Calculated properties

[r²SCAN] beta-AlH3: rms displacement along one axis at 298 K (Al) = 0.090 Å, rms displacement along one axis at 298 K (H) = 0.157 Å
[r²SCAN+rVV10] Cs2HgO2 (I4/mmm): rms displacement along one axis at 298 K (Cs) = 0.150 Å, rms displacement along one axis at 298 K (Hg) = 0.146 Å, rms displacement along one axis at 298 K (O) = 0.168 Å
[r²SCAN] orthorhombic AsSeY (Pnma, no. 62): rms displacement along one axis at 298 K (Y) = 0.078 Å, rms displacement along one axis at 298 K (As) = 0.084 Å, rms displacement along one axis at 298 K (Se) = 0.077 Å
[r²SCAN] Sr2P2S6 (P21/c): rms displacement along one axis at 298 K (Sr) = 0.121 Å, rms displacement along one axis at 298 K (P) = 0.100 Å, rms displacement along one axis at 298 K (S) = 0.119 Å
[r²SCAN] cubic RhSnTa (F-43m, no. 216): rms displacement along one axis at 298 K (Ta) = 0.058 Å, rms displacement along one axis at 298 K (Rh) = 0.060 Å, rms displacement along one axis at 298 K (Sn) = 0.064 Å
[r²SCAN+U] monoclinic MgMnO5P (Cc, no. 9): rms displacement along one axis at 298 K (Mg) = 0.095 Å, rms displacement along one axis at 298 K (Mn) = 0.068 Å, rms displacement along one axis at 298 K (P) = 0.068 Å, rms displacement along one axis at 298 K (O) = 0.091 Å
[r²SCAN+rVV10] tetragonal GeHfTe (P4/nmm, no. 129): rms displacement along one axis at 298 K (Hf) = 0.065 Å, rms displacement along one axis at 298 K (Ge) = 0.074 Å, rms displacement along one axis at 298 K (Te) = 0.068 Å
[r²SCAN+rVV10] triclinic PS2ScSe2 (P-1, no. 2): rms displacement along one axis at 298 K (Sc) = 0.116 Å, rms displacement along one axis at 298 K (P) = 0.111 Å, rms displacement along one axis at 298 K (Se) = 0.125 Å, rms displacement along one axis at 298 K (S) = 0.124 Å
[r²SCAN+rVV10] orthorhombic GdIS (Pmmn, no. 59): rms displacement along one axis at 298 K (Gd) = 0.110 Å, rms displacement along one axis at 298 K (S) = 0.111 Å, rms displacement along one axis at 298 K (I) = 0.173 Å
[r²SCAN] CaCu5-type Cu5Y: rms displacement along one axis at 298 K (Y) = 0.091 Å, rms displacement along one axis at 298 K (Cu) = 0.086 Å
[r²SCAN] β-Mn-type Ag2Pd3S: rms displacement along one axis at 298 K (Pd) = 0.115 Å, rms displacement along one axis at 298 K (Ag) = 0.119 Å, rms displacement along one axis at 298 K (S) = 0.094 Å
[r²SCAN] tetragonal CdDy2Pd2 (P4/mbm, no. 127): rms displacement along one axis at 298 K (Dy) = 0.097 Å, rms displacement along one axis at 298 K (Pd) = 0.107 Å, rms displacement along one axis at 298 K (Cd) = 0.115 Å